r2SCAN+U gives Co2OF3 (Imma) a formation energy of -1.97 eV per atom.

r²SCAN predicts that intermetallic Sr₂Au₅Al₅ (Amm2, no. 38) has a formation energy of -0.67 eV per atom.

r2SCAN+rVV10 gives Th3P4-type U₃Sb₄ a formation energy of -0.59 eV per atom. In the lab, U3Sb4 (I-43d) shows a formation enthalpy of -451.9 kJ/mol, or -0.6691 eV/atom (298.15 K, direct reaction calorimetry).

r²SCAN predicts that intermetallic ScW₄Mo₅ (P4/mmm, no. 123) has a formation energy of 0.04 eV per atom.

r²SCAN gives HoAgS₂ (holmium silver sulfide) (P4₁2₁2, no. 92) a formation energy of -1.56 eV per atom.

r²SCAN predicts that Y₃Ni₂Si₃ (yttrium nickel silicide) (Cmcm, no. 63) has a formation energy of -0.85 eV per atom.

r2SCAN+U predicts that CaCuMgF₆ (calcium copper magnesium fluoride) (C2/c, no. 15) has a formation energy of -3.30 eV per atom.

r²SCAN predicts that Na₃Mg₂IrO₆ (sodium magnesium iridium oxide) (C2/m, no. 12) has a formation energy of -1.97 eV per atom.